Q: What does r2SCAN on HSE06 geometries give for B on Si's site next to N on O's site in Si2N2O in Cmc21 (charge 0, spin 1, about C1 symmetry)?
A: The integrated spin density summed over all B sites is -0.03 electrons, the integrated spin density summed over all N sites is 1.98 electrons, the integrated spin density summed over all O sites is 0.03 electrons and the integrated spin density summed over all Si sites is 0.02 electrons.

Task: estimate the HSE06 hybrid DFT result for B on C's site next to Cl on C's site in 4H-SiC in P63mc (4H polytype, charge -1, spin 1/2, on the hexagonal site of C and the quasi-cubic site of C, about C1 symmetry).
Answer: integrated spin density summed over all B sites 0.00 electrons, integrated spin density summed over all C sites 0.30 electrons, integrated spin density summed over all Cl sites 0.02 electrons and integrated spin density summed over all Si sites 0.68 electrons

Task: estimate the r2SCAN on HSE06 geometries result for a N-on-B antisite defect neighboring interstitial H in h-BN in #194 (S = 1/2 center of roughly Cs symmetry in charge state 0, lattice constants from experiment).
Answer: integrated spin density summed over all B sites 0.15 electrons, integrated spin density summed over all H sites 0.01 electrons and integrated spin density summed over all N sites 0.84 electrons